Calculated properties

When vanadium on the Si site paired with Cl on the C site in 4H-SiC (4H polytype, charge +1, spin 3/2, on the quasi-cubic site of C and the quasi-cubic site of Si, about Cs symmetry, nucleus: V with 4 C at 1.98 to 2.43 Å and 1 Cl at 2.35 Å, part of the defect and with the most spin) is calculated with DD-PBE0 on HSE06 geometries (remark: transition-metal guests' couplings missed their lab check; the orbital term is left out, and may be large), the ⁵¹V isotropic HFCC is -66.4 MHz and the ⁵¹V anisotropic hyperfine coupling constant b (A∥ = A_iso + 2b) is 26.8 MHz.